First-principles data

Calculations on the (Zr$_{\mathrm{Si}}$ + F$_{\mathrm{i}}$) complex in α-quartz SiO$_{2}$ (No. 154) (charge 0, spin 1/2, about C1 symmetry, nucleus: Si with 4 O at 1.60 to 1.67 Å, 1.67 Å from the atom with the most spin) with HSE yield a net spin on the atom (in its Voronoi cell) of -0.010 electrons, a net s spin on the atom (in its PAW sphere) of -0.003 electrons, a net p spin on the atom (in its PAW sphere) of -0.007 electrons and a net d spin on the atom (in its PAW sphere) of -0.002 electrons.
With r2SCAN+rVV10, we obtain for a gain peak (mostly the Si-H stretch of SiH bonded to three Si) in the infrared difference spectrum (after less before, reacting groups only, field normal to the surface, 20 cm-1 line width) of the step AsH3(g) → AsH2* + H* (at an adatom and the nearest rest atom (bare Si and bare Si)) on clean Si(111)(2×2) with adatoms (in-plane cell area of 1.5 nm²) (remark: the product may have lower forms) a harmonic wavenumber of 2153 cm-1.
With GGA-PBEsol, we obtain for diffusion of the pair of substitutional Ru and a vacancy on Al sites along the Σ3 (112)[1-10] symmetric tilt grain boundary in CsCl-type RhAl (remark: not checked against measurements; the defect's lowest form includes an antisite, and might come apart; a path might leave an antisite behind) a migration barrier (along [1-10]) of 2.57 eV.
With HISS, we obtain for interstitial O near the interface of amorphous Al2O3 on amorphous SiO2 (0.7 Å into the amorphous SiO2 from interface 2, bonded to 1 Al + 1 Si at charge +1, bonded to 1 Al + 1 Si at charge -2, Fermi level at the VBM of amorphous Al2O3, against O2 molecules) (remark: one site in one model; not checked against measurements) a formation energy (charge 0) of 1.30 eV.
Calculations on the reaction Ir(hfac)(CO)2* + H* → Ir(CO)2* + Hhfac* on Ir(211) precovered with 5.5 H per nm² (1.82 nm² cell, Hhfac: hexafluoroacetylacetone (enol), hfac: hexafluoroacetylacetonate) with rev-vdW-DF2 yield a Ir-O distance in the transition state (breaking bond) of 2.99 Å, a O-H distance in the transition state (forming bond) of 1.22 Å, a magnitude of the transition state's imaginary frequency (rigid slab) of 1167 cm-1, a net Bader charge on the adsorbate in the transition state of -0.53 e and a zero-point correction to the forward barrier of -0.07 eV.
Calculations on the etch step Br2(g) → Br (on a further Ge and a further Ge) + Br (on a further H), with the surface's Ge-Ge and Ge-H parted, which frees HBr (the first reaction of Br2 near the Ge-Ge back bond of (*Ge)(*GeH)2GeH) on H-terminated Ge(110) (one H per surface Ge atom) (simulation cell of 1.36 nm²) with RPBE//r2SCAN+rVV10 (remark: r2SCAN+rVV10 missed its lab check on barriers; another bond may react more easily) yield an activation barrier (from the adsorbed state) of 0.71 eV, a transition-state energy (relative to the separated reactants) of 0.66 eV and a reverse barrier of 0.58 eV.
With HSE, we obtain for La on Al's site next to Mg on Al's site in alpha-Al2O3 (R-3c) (in its lowest form at each charge) (remark: not checked against measurements) a transition level above valence band (0/-1) of 1.50 eV, a pressure coefficient of the transition level's height above the valence band (0/-1) of 4 meV/GPa and a pressure coefficient of the transition level's depth below the conduction band (0/-1) of 48 meV/GPa.
With binary-encounter-Bethe (BEB) theory on G0W0 levels//ωB97X-D3(BJ), we obtain for gaseous ZnBrI (name: bromoiodozinc) (remark: not checked against measurements) an electron-impact ionization rate coefficient (Maxwellian electrons, kT = 2 eV) of 4.7e-16 m³/s, an electron-impact ionization rate coefficient (Maxwellian electrons, kT = 3 eV) of 3.7e-15 m³/s, an electron-impact ionization rate coefficient (Maxwellian electrons, kT = 5 eV) of 2.2e-14 m³/s and an electron-impact ionization rate coefficient (Maxwellian electrons, kT = 10 eV) of 1e-13 m³/s.
Calculations on an ordered monolayer of the thiol C4H10S (R-SH → RS* + ½ H2, R = butyl) on pristine Nb(110) (3.72 molecules/nm², 2 per cell) with rev-vdW-DF2 (remark: this kind of calculation missed its lab check; such tilts were far too large) yield a mean tilt of the tails from the surface normal of 48.5 degrees.
With r2SCAN+rVV10//rev-vdW-DF2, we obtain for atomic H adsorbed on Al-terminated RuAl(100) precovered with 2.5 (EtCp) per nm² (in-plane cell area 1.61 nm²) (remark: the same calculation in rev-vdW-DF2 missed its lab check on clean surfaces; the layer rearranges into a higher form than its reference, and a lower one may exist; the search may have missed a lower arrangement of the layer; the clean surface was searched harder than the layer; the clean surface's cell may differ in width) a change in adsorption energy from the clean surface (positive if weaker) of 0.45 eV.
Calculations on the (Zr$_{\mathrm{Ga}}$ + v$_{\mathrm{O}}$) complex in monoclinic Ga$_{2}$O$_{3}$ (Ga site with 6 O neighbours at a mean 2.00 Å and O site with 3 Ga neighbours at a mean 1.87 Å, magnetic moment 1 μ_B at q = +2 and 0 μ_B at q = +1, metastable configuration at q = +2) with DD-r2SCAN (remark: one charge is never the lowest (negative U); the pair isn't bound at some charges; such values missed their lab check) yield a vertical emission energy if radiative (electron capture at charge +2) of 1.66 eV and a vertical photoionization energy (electron release from charge +1) of 4.62 eV.
With PBEsol + non-self-consistent spin-orbit coupling on rescaled r2SCAN geometries, we obtain for an unsupported (110) film with a thickness of 2.27 nm, made of RuSi (No. 221) (at 300 K, for charge transport in the [1$\bar{1}$0] direction in a slab of 11 atomic planes) (remark: not checked against measurements) a ballistic conductance per width (Fermi level shifted by -0.2 eV) of 13.1 G₀/nm, a ballistic conductance per width (Fermi level shifted by -0.1 eV) of 11.9 G₀/nm, a ballistic conductance per width (Fermi level shifted by +0.1 eV) of 11.2 G₀/nm and a ballistic conductance per width (Fermi level shifted by +0.2 eV) of 10.8 G₀/nm.
Calculations on the gas-phase dissociative electron attachment e⁻ + V(NtBu)H3 → V(NtBu)H2⁻ + H with CCSD(T)//ωB97X-D3(BJ) (remark: not checked against measurements; some of this molecule's thresholds have a large triples correction) yield a thermochemical threshold energy at 0 K of 1.05 eV.
Calculations on the band of the antisymmetric deformation of CH3 bonded to N (mixed with the antisymmetric deformation of CH3 bonded to C; 4 modes per cell) at the reacting site after the step N-H* + Mo(NtBu)2(NMe2)2 → N-Mo(NtBu)2(NMe2)* + HNMe2 on NH$_{2}$/NH-terminated β-Si$_{3}$N$_{4}$(0001) (6.0 NH$_{2}$ nm⁻², 6.0 NH nm⁻²) (in-plane cell area of 1.5 nm²) with r2SCAN+rVV10 (remark: such values missed their lab check in r2SCAN+rVV10; the product may have lower forms) yield a harmonic wavenumber of the band's lowest mode of 1453 cm-1, a harmonic wavenumber of the band's highest mode of 1490 cm-1, a harmonic wavenumber (as seen by a field normal to the surface) of 1476 cm-1 and a harmonic wavenumber (as seen by a field parallel to the surface) of 1467 cm-1.
Calculations on the reaction Cu* + Cl* + 2 PMe3(g) → Cu vacancy + CuCl(PMe3)2(g) at a top Cu atom (originally bonded to 3 Cl) on (110) CuCl (surface area of 1.60 nm² per cell) with r2SCAN+rVV10 (remark: not checked against measurements; the whole slab distorted, so it may not be the real surface) yield an overall reaction energy per atom removed of -0.57 eV.
With RPBE//rev-vdW-DF2, we obtain for PtF6 adsorbed on Si-terminated PtSi(011) (axes b < a < c) precovered with 2.5 H per nm² (1.58 nm² cell) (remark: the same calculation in rev-vdW-DF2 missed its lab check on clean surfaces; it may split as it lands) an adsorption energy (negative if bound) of -5.62 eV.
With RPBE, we obtain for the Σ9 (221) symmetric tilt boundary about [1$\bar{1}$0] in fcc Ag, with Ga on an Ag site (0 K tensile test normal to the GB at fixed cross section, one Ga solute per 0.51 nm² of GB, bicrystal model with 80 sites, 5.8 Å smallest width and 14 Å GB spacing, elongation relative to the clean bicrystal, tension positive) (remark: not fully relaxed) a normal stress (at 18% strain) of 3.5 GPa.
With HSE, we obtain for vanadium (V, which isn't a vacancy) on Ce's site in ceria (CeO2) (Fm-3m) (remark: less sure for a partly filled d or f shell; r2SCAN misplaces the host's 4f levels; the host's gap may be too narrow; this method missed its lab check) a transition level above valence band (+2/+1) of 0.61 eV, a transition level below conduction band (+2/+1) of 3.02 eV, a transition level above valence band (+1/-1) of 2.96 eV and a transition level below conduction band (+1/-1) of 0.67 eV.
With TASK, we obtain for interstitial H near the SiO$_{2}$/Ge(001) interface (7.2 Å into the Ge from interface 2, bonded to 2 Ge at charge +1, bonded to 1 Ge at charge -1) (remark: one site in one model; a metastable level in HSE06; the same calculation in HSE06 missed its lab check) a transition level above valence band of Ge (+1/0) of 0.35 eV and a transition level above valence band of Ge (0/-1) of 0.34 eV.
With r2SCAN on r2SCAN+rVV10 geometries, we obtain for intact adsorbed AlMe3 on fluorinated monoclinic HfO2(-111), with 18.3 F per nm² (coverage 0.76 per nm²) (remark: the surface is metastable, as it has a lower form; partly dissociated, with a bond stretched by over 18%; at best metastable, as a reacted form is lower; a bond of the surface opens) a shift of the vacuum level by the adsorbate (relative to the adsorbate-free surface) of -0.55 eV.
With harmonic transition-state theory on RPBE//rev-vdW-DF2, we obtain for the reaction Sc(Me-amd)Cp2* + H* → Sc(Me-amd)(Cp)* + CpH* on Al/Sc-terminated Al3Sc(111) precovered with 6.9 H per nm² (2.03 nm² cell, Me-amd: N,N'-dimethylacetamidinate) (remark: the layer rearranges into a higher form than its reference, and a lower one may exist; the search may have missed a lower arrangement of the layer; the barrier may be too low, as DFT didn't follow the whole path; DFT didn't follow the whole path; the saddle is mainly another motion than the bond's breaking; may be too fast, as any rise to the separated fragments isn't counted) a log10 of the forward rate constant in s⁻¹ (200 °C, per site at unit coverages) of -3.2, a log10 of the forward rate constant in s⁻¹ (300 °C, per site at unit coverages) of -0.4 and a log10 of the forward rate constant in s⁻¹ (400 °C, per site at unit coverages) of 1.6.
Calculations on the removal of one surface atom as Si(g) on initially unpassivated 4H-SiC(11$\bar{2}$0) with 7.5 nm⁻² adsorbed O (surface area of 1.07 nm² per cell) with r2SCAN+rVV10 (remark: not checked against measurements; a rebuilt layer, which a real surface needn't reach; an upper bound) yield a removal energy (at the easiest site found, with any ligands taken from the surface) of 9.30 eV.
Calculations on an O atom (bonded to C, and to 2 La of the surface) of intact adsorbed acetic acid on hexagonal La$_{2}$O$_{3}$(0001) hydroxylated to 10.0 OH groups/nm² (adsorbate coverage of 0.83 per nm²) with r2SCAN ΔSCF on r2SCAN+rVV10 geometries (remark: not checked against measurements; one of several forms of this termination; the surface is metastable, as it has a lower form; at best metastable, as a reacted form is lower; a bond of the surface opens) yield an initial-state part of the O 1s shift (relative to O bonded to C in gaseous AcOH) of -1.96 eV.
With harmonic transition-state theory on r2SCAN+rVV10//rev-vdW-DF2, we obtain for the reaction CpH* → (Cp)* + H* on Mo/Si-terminated tetragonal MoSi2(110) (remark: the same calculation in rev-vdW-DF2 missed its lab check on barriers; the barrier may be too low, as DFT didn't follow the whole path) a log10 of the forward rate constant in s⁻¹ (200 °C) of 1.7, a log10 of the forward rate constant in s⁻¹ (300 °C) of 3.8, a log10 of the forward rate constant in s⁻¹ (400 °C) of 5.4, a log10 of the backward rate constant in s⁻¹ (300 °C, per site at unit coverages) of 6.3 and a log10 of the reaction probability per collision from the gas (300 °C) of 0.0.
Calculations on the etch step *GaCl + HCl(g) → *GaCl-Cl + H (on 1 As), where Cl is shared with Ga (HCl splitting its H-Cl bond; once the site has reacted with 1 HCl) on bare (110) surface of GaAs (simulation cell of 1.35 nm²) with r2SCAN+rVV10 yield a change in the cell's outward dipole (with the products adsorbed, from the surface before the step) of -0.03 e Å.
Calculations on the reaction B-N + CH3OH → B-OCH3 + H-N of one molecule with one B-N bond in amorphous SiBCN (hydrogen content 8 at.%, cell composition Si$_{28}$B$_{24}$N$_{54}$C$_{8}$H$_{10}$) (scission of a representative 1.43 Å B–N bond, attacked B attached to 2 N and 1 C, leaving-group N to 2 B and 1 Si at 107° and 120° relative to the scissile bond) with transition-state theory on r2SCAN+rVV10 (remark: not checked against measurements; the glass is a bond-switching model; other bonds change too; the highest of 2 saddles; the H passes by way of another atom; the attacked bond doesn't fully break; no tunnelling or back reaction) yield a log10 of the prefactor in s⁻¹ (including the zero-point term, 25 °C) of 11.8, a log10 of the prefactor in s⁻¹ (including the zero-point term, 400 °C) of 10.9 and a log10 of the prefactor in s⁻¹ (including the zero-point term, 900 °C) of 10.7.
Calculations on the reaction Mo(PhEt)2* + O* → Mo(cyclo[C(CHCH3)CHCHCHCHCH])(PhEt)* + OH* on Mo(110) (PhEt: ethylbenzene) with harmonic transition-state theory on r2SCAN+rVV10//rev-vdW-DF2 (remark: the same calculation in rev-vdW-DF2 missed its lab check on barriers; an adsorbate's ring lies on the surface, and has nearly left its metal) yield a log10 of the backward rate constant in s⁻¹ (300 °C, per site at unit coverages) of -22.2.
With LDA on r2SCAN+rVV10 geometries, we obtain for (0001)-oriented wurtzite AlN between shorted (111)-oriented platinum electrodes (8 cation planes thick, fcc Pt strained to fit the film, single domain, with 1/3 F added for each outermost cation at its top interface, at the top electrode) (remark: the same calculation in r2SCAN+rVV10 missed its lab check; an electrode reconstructed; an interface reacted; includes any change in the interface's bonding) a change in the electron barrier on polarization switching (pointing away from the electrode minus toward it) of 0.19 eV.
Calculations on the dissociation of adsorbed Ta(CH$_{3}$)$_{3}$(NH$_{2}$)Cl$_{2}$ to adsorbed Ta(CH$_{3}$)$_{3}$Cl$_{2}$ and NH$_{2}$ on N-terminated ε-TaN(10$\bar{1}$1) with optB88-vdW//rev-vdW-DF2 (remark: this method puts whole depositions too far uphill; a bond is so stretched that an adsorbate may be little more than its pieces; a pose with a barely broken bond is lower) yield a reaction energy (each species adsorbed separately) of -1.72 eV.
Calculations on a rutile TiO$_{2}$ supercell (16 formula units) with 1 Bi and 1 Ta substituting for Ti atoms (most stable configuration found, fully relaxed cell, P1 symmetry) with r2SCAN+rVV10 (remark: not checked against measurements; the rutile cell can't hold a distortion that may lower it) yield a share of O in the valence band edge of 0.57, a share of Bi in the valence band edge of 0.25, a share of Ti in the valence band edge of 0.18, a share of Ti in the conduction band edge of 0.88, a share of O in the conduction band edge of 0.06 and a share of Ta in the conduction band edge of 0.06.
Calculations on a surface Zr atom (bonded to 6 O, and to N of the adsorbate; 0.8 Å below the adsorbate-free surface's top heavy atom) beside reacted Ta(NtBu)(NEt2)3 (split into C12H29N3Ta (on O and Zr) and C4H10N (on Zr)) on bare monoclinic ZrO2(-111) (coverage 0.56 per nm²) with r2SCAN ΔSCF on r2SCAN+rVV10 geometries (remark: its lab check passed, but had no case like this; its calibration, in a metal, may not carry over; other products may be lower; less sure for a transition metal in a compound) yield a core-level Zr 3d5/2 binding energy (from the vacuum level of the adsorbate-free surface, calibrated to one measured line) of 186.87 eV.
With PBEsol + Landauer transport, we obtain for Ru_Ni substitution at the Σ3 (111)[1$\bar{1}$0] STGB in CsCl-type NiAl (boundary loaded with 7.04 solute atoms per nm²) (remark: the same calculation in r2SCAN missed its lab check on pure metals' clean boundaries; may not be converged) a specific resistance added to the clean boundary's of 0.36 fΩ m², a specific resistance of 1.04 fΩ m², a mean electron reflection probability of 53.0 % and a Landauer conductance per area of 0.5097 ×10¹⁵ S/m².